First-principles data

With PBEsol on HSE06 geometries, we obtain for the Be–Ti complex (BeSi–TiSi) in 4H-carborundum [#186] (4H polytype, charge -1, spin 1/2, on the hexagonal site of Si and the quasi-cubic site of Si, about C1 symmetry, nucleus: Si with 4 C at 1.86 to 1.90 Å, 1.86 Å from the atom with the most spin, the 2nd highest in isotropic coupling's size of 3 such) (remark: the isotropic part lacks core polarization) a ²⁹Si isotropic hyperfine coupling constant of 17.1 MHz and a silicon-29 dipolar hyperfine coupling constant (A∥ − A_iso)/2 of 0.21 MHz. With DD-PBE0 on HSE06 geometries, we obtain for Au on Si's site next to Ga on Si's site in diamond cubic Si [Fd-3m] (charge +1, spin 1/2, about Cs symmetry, nucleus: Si with 3 Si at 2.34 to 2.37 Å and 1 Ga at 2.39 Å, 6.12 Å from the atom with the most spin) (remark: the isotropic part lacks core polarization) a ²⁹Si isotropic hyperfine coupling constant of -12.8 MHz and a silicon-29 dipolar hyperfine coupling constant (A∥ − A_iso)/2 of -4.92 MHz.